Simulation summary

According to DFT-LDA, the (010) facet of Y3Cu4Zn2 (C2/m) (6.4 Å thick film) has a density of states within about 0.2 eV of the Fermi level of 0.697 states/eV per atom.

According to r2SCAN meta-GGA, the (001) facet of Sc5Co2 (C2/c) (9.5 Å thick film) has a density of states within about 0.2 eV of the Fermi level of 0.962 states/eV per atom.

At the r2SCAN meta-GGA level, the (101) surface of TiNiSi2 (P4/nmm) (9.8 Å film) shows a density of states within about 0.2 eV of the Fermi level of 0.624 states/eV per atom.

At the r2SCAN meta-GGA level, the (100) surface of YMnGe (P4/nmm) (11.8 Å film) shows a density of states within about 0.2 eV of the Fermi level of 0.490 states/eV per atom, a spin polarisation near the Fermi level of -32.62 % and a largest spin moment on one atom of 3.982 μB.

At the optB86b-vdW level, the (10-10) surface of ScZr2N3 (P-3m1) (11.1 Å film) shows a density of states within about 0.2 eV of the Fermi level of 0.391 states/eV per atom.

At the HSE12s level, MnAl6Si2 (P-62m) shows a density of states within about 0.2 eV of the Fermi level of 0.227 states/eV per atom.

At the HSE06 hybrid DFT level, the (110) surface of Pd7In3 (C2/m) (7.8 Å film) shows a density of states within about 0.2 eV of the Fermi level of 0.303 states/eV per atom.

At the BLYP level, the (100) facet of HfZrBi (Pnma) (11.2 Å thick film) shows a density of states within about 0.2 eV of the Fermi level of 0.897 states/eV per atom.